{"compound": "gaseous ZnMe(NC4H8)", "system": "name: methyl(pyrrolidino)zinc", "method": "ωB97M-V without VV10//ωB97X-D3(BJ)", "μ [D]": 0.29}